Simulation summary

HSE06 predicts that the B8 barium oxide(101̄0) surface (thickness t = 6.5 Å) has a surface energy per unit area of 0.57 J m⁻².